At the transition-state theory on r2SCAN+rVV10 level, the etch step CH2F2(g) → CH2F (on 1 Si) + F (on 1 Si) (CH2F2 breaking its C-F bond) on pristine Si(100) in the p(2×2) asymmetric-dimer structure (1.18 nm² cell) (remark: not checked against measurements) shows a common logarithm of the rate in s⁻¹ per empty site for crossing the barrier from the gas at 1 Torr and 25 °C of 3.3, a common logarithm of the rate in s⁻¹ per empty site for crossing the barrier from the gas at 1 Torr and 250 °C of 2.8, a common logarithm of the rate in s⁻¹ per empty site for crossing the barrier from the gas at 1 Torr and 600 °C of 2.8, a log10 of the rate constant in s⁻¹ for passage from the adsorbed state through the TS at 25 °C of 9.7, a log10 of the rate constant in s⁻¹ for passage from the adsorbed state through the TS at 250 °C of 10.8 and a log10 of the rate constant in s⁻¹ for passage from the adsorbed state through the TS at 600 °C of 11.5. At the transition-state theory on HSE06-D3(BJ)//r2SCAN+rVV10 with a CCSD(T) cluster correction level, the etch step (*O)2SiF2 + CH3F(g) → (*O)SiF3 + *OCH3 (CH3F breaking the Si-O back bond; once the site has reacted with 1 HF) on hydroxylated (101) face of α-cristobalite (SiO2) bearing 4.9 Q³ silanols per nm² (1.63 nm² cell) (remark: r2SCAN+rVV10 missed its lab check on barriers) shows a common logarithm of the rate in s⁻¹ per empty site for crossing the barrier from the gas at 1 Torr and 25 °C of -39.8, a common logarithm of the rate in s⁻¹ per empty site for crossing the barrier from the gas at 1 Torr and 250 °C of -21.9, a common logarithm of the rate in s⁻¹ per empty site for crossing the barrier from the gas at 1 Torr and 600 °C of -12.2, a log10 of the rate constant in s⁻¹ for passage from the adsorbed state through the TS at 25 °C of -36.3, a log10 of the rate constant in s⁻¹ for passage from the adsorbed state through the TS at 250 °C of -15.8 and a log10 of the rate constant in s⁻¹ for passage from the adsorbed state through the TS at 600 °C of -4.9. At the transition-state theory on rev-vdW-DF2//r2SCAN+rVV10 level, the reaction SiH3CH3(g) → SiH2CH3* + H* (dissociative adsorption) at the two atoms of one dimer (bare Ge and bare Ge) on Si(001)-(2×1) with all other surface sites capped by H (2.36 nm² cell) (remark: r2SCAN+rVV10 missed its lab check on barriers) shows a lg(r/s⁻¹) per free surface site, gas → TS, 1 Torr, 400 °C of -0.1, a lg(r/s⁻¹) per free surface site, gas → TS, 1 Torr, 600 °C of 0.4, a lg(r/s⁻¹) per free surface site, gas → TS, 1 Torr, 800 °C of 0.8, a lg(r/s⁻¹) per free surface site, gas → TS, 1 Torr, 1000 °C of 1.1, a common logarithm of the rate constant in s⁻¹ for the adsorbed reactant to cross the barrier at 400 °C of 7.6 and a common logarithm of the rate constant in s⁻¹ for the adsorbed reactant to cross the barrier at 600 °C of 8.6.